| Formula | Space group | Case | Functional | Remark | Result |
|---|---|---|---|---|---|
| trirutile copper(II) tantalate | - | - | r2SCAN | - | maximum on-site magnetic moment 0.72 μ_B; saturation magnetisation μ_0M_s 0.00 T; FM stabilisation energy against the most favourable competing order -16 meV per magnetic atom |
| scandium gallium oxide (ScGa3O6) | R3, #146 | - | r2SCAN+U | - | ρ_calc 5.73 g/cm^3; signed distance to the hull of all other phases (positive above) 48 meV per atom |
| Al2SeO6 | Pnnm | - | HSE06 | - | calculated minimum vertical gap between the valence and conduction bands 4.82 eV |
| cadmium zinc iron telluride (Cd8Zn23FeTe32) | P-42m, #111 | - | r2SCAN+rVV10 | the magnetic order is undecided | maximum on-site magnetic moment 3.36 μ_B; saturation magnetisation μ_0M_s 0.00 T; FM stabilisation energy against the most favourable competing order -1 meV per magnetic atom |
| copper telluride (Cu15Te8) | P3m1, #156 | (0001) facet | r2SCAN | - | adsorption energy of H2O calculated with the r²SCAN functional -0.25 eV; adsorption energy of NH3 calculated with the r²SCAN functional -0.53 eV; r²SCAN relative adsorption energy ΔΔE_ads(H2O − NH3) 0.282 eV |
| PbTiB2O6 | R-3, #148 | - | an optimally tuned hybrid (PBE-based) | - | tuned short-range exact-exchange mixing parameter 27.7 %; spread Ω of the Wannier function used in the optimal tuning 0.98 Å² |
| FeRh5Ga4 intermetallic | R-3m, #166 | - | r2SCAN | - | shear modulus 85 GPa; Young's modulus E 226 GPa |
| Rb3GaSe3 | C2/m | - | r2SCAN+rVV10 | - | ρ_calc 3.86 g/cm^3; signed distance to the hull of all other phases (positive above) 7 meV per atom; cohesive energy per atom 3.21 eV atom⁻¹ |